First-principles data

We ran DFT-HSE06 on the (0001) surface of Zn3Ag3Mg in P6_3/m (9.0 Å film) and found that its E_vac − EF is 4.45 eV.
We ran PBEsol+D3 on the (100) surface of In2BP3 in I-4m2 (7.5 Å film) and found that its E_vac − EF is 4.52 eV.
When a (10-11) film of W3Te4 (about 14 Å thick) is calculated with TASK, the E_vac − EF is 4.62 eV.
We ran DFT-r2SCAN on the (110) surface of VNi in P4/mmm (8.8 Å film) and found that its E_vac − EF is 4.35 eV.
We ran DFT-r2SCAN on the (1 0 0) surface of Ni2Hf2Mg in P4/mbm (10.8 Å film) and found that its E_vac − EF is 3.85 eV.
When a (001)-oriented film of Nb3Ti3Zr (about 15 Å thick (on the ordered crystal's own axes), with Hf for the outermost Zr) is calculated with HSE12s, the E_vac − EF is 3.31 eV.
When the (1 0 0) surface of Pt3BaAs in Cmcm (12.7 Å film) is calculated with DFT-HSE06, the E_vac − EF is 3.58 eV.
We ran DFT-PBEsol on the (1 0 0) surface of Ti5Sb in Cmmm (12.0 Å film) and found that its E_vac − EF is 4.00 eV.
We ran HSEsol+SOC on a (010)-oriented film of In3ZrHf2 (about 13 Å thick ({110} on the underlying tetragonal axes), with Ga for the outermost In) and found that its E_vac − EF is 3.85 eV.
When the (110) surface of Mg3IrAu2 in P4/mmm (8.8 Å film) is calculated with r²SCAN+SOC, the E_vac − EF is 4.25 eV.
We ran DFT-r2SCAN on the (1 0 0) surface of FeCaPN in P4/nmm (7.3 Å film) (remark: doubtful) and found that its E_vac − EF is 3.39 eV.
We ran DFT-r2SCAN on the (1 1 0) surface of AgAs2 in P2_1/c (11.9 Å film) and found that its E_vac − EF is 5.07 eV.
When the (1 0 0) surface of CoMn5 in Cmmm (3.5 Å film) is calculated with LDA+SOC, the E_vac − EF is 4.20 eV.
We ran vdW-DF on the (0 0 1) surface of BaAsF in Cmcm (8.7 Å film) and found that its E_vac − EF is 2.68 eV.
We ran DFT-PBEsol on the (1 0 0) surface of Co2YBGe in I4mm (5.6 Å film) and found that its E_vac − EF is 4.15 eV.
When the (10-10) surface of PdCo5 in P-3m1 (8.8 Å film) is calculated with HISS (remark: doubtful: the cells may be in different spin or electronic states, so their differences needn't come from the stated change), the E_vac − EF is 4.23 eV.